Calculated properties

the gas-phase dissociative ionization e⁻ + CI2 → CI⁺ + I + 2 e⁻ by ωB97M-V//ωB97X-D3(BJ) → thermodynamic threshold energy at 0 K 10.54 eV
gas-phase dissociative ionization e⁻ + B(vinyl) → B + C2H3⁺ + 2 e⁻ by ωB97M-V//ωB97X-D3(BJ) (remark: not checked against measurements) → thermodynamic threshold energy at 0 K 12.80 eV
gas-phase ion-pair formation e⁻ + C5F12 → n-C4F9⁻ + CF3⁺ + e⁻, parent molecule: perfluoropentane by r2SCAN-D4//ωB97X-D3(BJ) (remark: not checked against measurements) → thermodynamic threshold energy at 0 K 10.79 eV
gas-phase ion-pair formation e⁻ + C5Me5 → C10H14⁺ (SMILES C=C1C(C)=C(C)C(C)=C1C) + H⁻ + e⁻, parent molecule: pentamethylcyclopentadienyl radical by CCSD(T)//ωB97X-D3(BJ) (remark: not checked against measurements) → thermodynamic threshold energy at 0 K 8.66 eV